Simulation summary

Formula	Case	Method	Remark	Sr(attacked)–O(leaving) distance [Å]	Distance from the molecule-derived attacking H to the attacked Sr site [Å]	Distance of the transferred hydrogen from the incoming molecule's attacking hydrogen [Å]	O(leaving)–H(transferred) distance [Å]
SrTiO3 in non-crystalline form	reaction Sr-O + H2 → Sr-H + H-O of one molecule with one Sr-O bond, at one 2.54 Å bond picked for a low transition state, with the attacked Sr bonded to 7 O, and the leaving O to 1 Ti and 3 Sr at angles of 100°, 104° and 146° to the bond, with the molecule beside it, before it reacts	r2SCAN+rVV10	a learned potential made the glass; other bonds change too	2.53	3.95	0.76	2.11